First-principles data

[SCAN] Hf2CS MAX phase [P6_3/mmc, hexagonal]: density of states within about 0.2 eV of the Fermi level = 0.169 states/eV per atom
[HSE] BiSbTe [P4/nmm]: density of states within about 0.2 eV of the Fermi level = 0.327 states/eV per atom